- CH₃CH₂O on the (0001) surface of ruthenium precovered with 5.9 chlorine atoms per nm², 1.02 nm² surface supercell: rev-vdW-DF2 nearest-neighbour O_ads–Ru_surf distance 2.09 Å, internal C-H bond length of the adsorbate 1.10 Å, r(C–C) within the adsorbate 1.51 Å, internal C-O bond length of the adsorbate 1.45 Å